According to r2SCAN, Sc2Zn3Sn (Fmmm) has a net magnetic moment of 0.06 μB per atom. According to r²SCAN+rVV10, rubidium neptunium sulfide (RbNp2S4) (P2/m, No. 10) has a net magnetic moment of 1.00 μB per atom. According to r2SCAN, strontium calcium platinum oxide (Sr2CaPtO6) (P21/c, No. 14) has a net magnetic moment of 0.20 μB per atom. According to r2SCAN, intermetallic Sc5Co2Pt (I4/mcm, No. 140) has a net magnetic moment of 0.02 μB per atom. According to r2SCAN, intermetallic Ba3SrCa5 (P63/mcm, No. 193) has a net magnetic moment of 0.02 μB per atom. At the r2SCAN level, intermetallic Ti5NiPd4 (P4/mmm, No. 123) shows a net magnetic moment of 0.09 μB per atom. According to r2SCAN, manganese telluride (Mn3Te4) (C2/m, No. 12) has a net magnetic moment of 1.86 μB per atom. According to r²SCAN+U, copper gallium chromium oxide (CuGaCrO4) (P4122, No. 91) has a net magnetic moment of 0.00 μB per atom. According to r2SCAN, intermetallic V2Ni8Rh (C2/m, No. 12) has a net magnetic moment of 0.25 μB per atom. According to r²SCAN+U, cesium lithium manganese oxide (Cs2LiMnO4) (Cmc21, No. 36) has a net magnetic moment of 0.00 μB per atom. According to r²SCAN+U, cesium lead vanadium fluoride (Cs2PbV3F12) (C2/m, No. 12) has a net magnetic moment of 0.39 μB per atom. At the r²SCAN+U level, thallium mercury iron fluoride (TlHgFeF6) (P-31c, No. 163) shows a net magnetic moment of 0.00 μB per atom.